We ran scalar-relativistic r2SCAN on an isolated pair of neutral Cr and Mn atoms (lowest electronic state found, classical scattering by the repulsive part of the potential, by centre-of-mass energy) (remark: not checked against measurements) and found that its momentum-transfer cross section (at 100 eV) is 2.77 Å², its momentum-transfer cross section (at 300 eV) is 1.76 Å², its momentum-transfer cross section (at 1000 eV) is 0.989 Å² and its momentum-transfer cross section (at 3000 eV) is 0.510 Å². We ran scalar-relativistic ωB97M-V on an isolated pair of neutral Cr and Te atoms (lowest electronic state found, classical scattering by the repulsive part of the potential, by centre-of-mass energy) (remark: not checked against measurements) and found that its momentum-transfer cross section (at 100 eV) is 4.65 Å², its momentum-transfer cross section (at 300 eV) is 2.86 Å², its momentum-transfer cross section (at 1000 eV) is 1.48 Å² and its momentum-transfer cross section (at 3000 eV) is 0.773 Å². We ran scalar-relativistic MP2 on an isolated pair of neutral P and Pt atoms (lowest electronic state found, classical scattering by the repulsive part of the potential, by centre-of-mass energy) (remark: not checked against measurements) and found that its momentum-transfer cross section (at 100 eV) is 3.93 Å², its momentum-transfer cross section (at 300 eV) is 2.53 Å² and its momentum-transfer cross section (at 1000 eV) is 1.35 Å². When an isolated pair of neutral S and Sr atoms (lowest electronic state found, classical scattering by the repulsive part of the potential, by centre-of-mass energy) is calculated with scalar-relativistic LDA (remark: not checked against measurements), the momentum-transfer cross section (at 100 eV) is 4.03 Å², the momentum-transfer cross section (at 300 eV) is 2.38 Å², the momentum-transfer cross section (at 1000 eV) is 1.13 Å² and the momentum-transfer cross section (at 3000 eV) is 0.540 Å². We ran scalar-relativistic r2SCAN on the isolated neutral K–Pt diatomic system (lowest-energy electronic solution found, classical scattering integral over the repulsive part of the pair potential, energy as E$_{CM}$) (remark: not checked against measurements) and found that its momentum-transfer cross section (at 100 eV) is 4.22 Å², its momentum-transfer cross section (at 300 eV) is 2.69 Å², its momentum-transfer cross section (at 1000 eV) is 1.50 Å² and its momentum-transfer cross section (at 3000 eV) is 0.782 Å². We ran scalar-relativistic CCSD(T) on the isolated neutral He–Cr diatomic system (lowest-energy electronic solution found, classical scattering integral over the repulsive part of the pair potential, energy as E$_{CM}$) (remark: not checked against measurements) and found that its momentum-transfer cross section (at 100 eV) is 1.22 Å², its momentum-transfer cross section (at 300 eV) is 0.568 Å², its momentum-transfer cross section (at 1000 eV) is 0.219 Å² and its momentum-transfer cross section (at 3000 eV) is 0.0722 Å². We ran scalar-relativistic r2SCAN on the isolated neutral B–Si diatomic system (lowest-energy electronic solution found, classical scattering integral over the repulsive part of the pair potential, energy as E$_{CM}$) (remark: not checked against measurements) and found that its momentum-transfer cross section (at 100 eV) is 1.72 Å², its momentum-transfer cross section (at 300 eV) is 0.833 Å², its momentum-transfer cross section (at 1000 eV) is 0.335 Å² and its momentum-transfer cross section (at 3000 eV) is 0.113 Å². When an isolated pair of neutral Si and S atoms (lowest electronic state found, classical scattering by the repulsive part of the potential, by centre-of-mass energy) is calculated with scalar-relativistic ωB97M-V (remark: not checked against measurements), the momentum-transfer cross section (at 100 eV) is 2.99 Å², the momentum-transfer cross section (at 300 eV) is 1.59 Å², the momentum-transfer cross section (at 1000 eV) is 0.724 Å² and the momentum-transfer cross section (at 3000 eV) is 0.297 Å². When an isolated pair of neutral Cl and Pb atoms (lowest electronic state found, classical scattering by the repulsive part of the potential, by centre-of-mass energy) is calculated with scalar-relativistic Hartree-Fock (remark: not checked against measurements), the momentum-transfer cross section (at 100 eV) is 4.76 Å², the momentum-transfer cross section (at 300 eV) is 2.87 Å², the momentum-transfer cross section (at 1000 eV) is 1.53 Å² and the momentum-transfer cross section (at 3000 eV) is 0.780 Å². We ran scalar-relativistic MP2 on an isolated pair of neutral Co and Mo atoms (lowest electronic state found, classical scattering by the repulsive part of the potential, by centre-of-mass energy) (remark: not checked against measurements; less sure, as one determinant describes the pair poorly; far from CCSD(T), as second order isn't enough) and found that its momentum-transfer cross section (at 100 eV) is 3.56 Å², its momentum-transfer cross section (at 300 eV) is 2.35 Å², its momentum-transfer cross section (at 1000 eV) is 1.36 Å² and its momentum-transfer cross section (at 3000 eV) is 0.727 Å². We ran scalar-relativistic MP2 on the isolated neutral Mn–Bi diatomic system (lowest-energy electronic solution found, classical scattering integral over the repulsive part of the pair potential, energy as E$_{CM}$) (remark: not checked against measurements; less sure, as one determinant describes the pair poorly) and found that its momentum-transfer cross section (at 100 eV) is 4.94 Å², its momentum-transfer cross section (at 300 eV) is 3.07 Å², its momentum-transfer cross section (at 1000 eV) is 1.68 Å² and its momentum-transfer cross section (at 3000 eV) is 0.915 Å². We ran scalar-relativistic LDA on the isolated neutral Mg–Te diatomic system (lowest-energy electronic solution found, classical scattering integral over the repulsive part of the pair potential, energy as E$_{CM}$) (remark: not checked against measurements) and found that its momentum-transfer cross section (at 100 eV) is 3.78 Å², its momentum-transfer cross section (at 300 eV) is 2.27 Å² and its momentum-transfer cross section (at 1000 eV) is 1.15 Å².